[HSEsol] vacancy-ordered double perovskite rubidium hexachloroplatinate in Fm-3m: calculated smallest valence-to-conduction band separation at the same k-point = 3.34 eV, bandgap calculated with spin–orbit coupling (SOC) = 3.21 eV, theoretical density = 3.94 g/cm3, energy above the lowest-energy combination of other phases = -174 meV/atom [observed: density 3.86 g/cm³]
[HSE06 hybrid DFT] rock-salt magnesium selenide in Fm-3m: calculated smallest valence-to-conduction band separation at the same k-point = 3.59 eV [observed: MgSe (zinc blende, F-43m): band gap 4.05 eV (300 K)]
[HSE06 hybrid DFT] barium copper niobium selenide BaCuNbSe4 in C2: calculated smallest valence-to-conduction band separation at the same k-point = 2.53 eV
[r2SCAN meta-GGA] LiSr2Fe2N3 in C2/c: calculated smallest valence-to-conduction band separation at the same k-point = 0.84 eV
[HSE06 hybrid DFT] TcF4 (technetium tetrafluoride) in Cmce: calculated smallest valence-to-conduction band separation at the same k-point = 3.34 eV
[HSE06 hybrid DFT] ordered Cs0.5Li1.5CdSe2 in P3m1: calculated smallest valence-to-conduction band separation at the same k-point = 1.97 eV
[DFT (PBE)] ordered Cs0.5Rb0.5Au in P4/mmm: calculated smallest valence-to-conduction band separation at the same k-point = 1.76 eV
[r2SCAN meta-GGA] La2O2(SO4) (lanthanum oxysulfate) in C2/c: calculated smallest valence-to-conduction band separation at the same k-point = 5.49 eV [observed: band gap 5.3 eV (monoclinic)]
[HSE06 hybrid DFT] potassium sodium gold oxide K2Na3AuO4 in C2/m: calculated smallest valence-to-conduction band separation at the same k-point = 3.65 eV
[HSE06 hybrid DFT] sodium lutetium palladium fluoride NaLuPd2F8 in I422: calculated smallest valence-to-conduction band separation at the same k-point = 3.30 eV
[PBE0] Na3Mg(CO3)(PO4) in P21/m: calculated smallest valence-to-conduction band separation at the same k-point = 7.22 eV, theoretical density = 2.73 g/cm3, energy above the lowest-energy combination of other phases = -27 meV/atom [observed: density 2.72 g/cm³ (bradleyite, X-ray cell)]
[HSE06 hybrid DFT] ytterbium lutetium fluoride YbLu2F8 in Cm: calculated smallest valence-to-conduction band separation at the same k-point = 3.29 eV, theoretical density = 7.95 g/cm3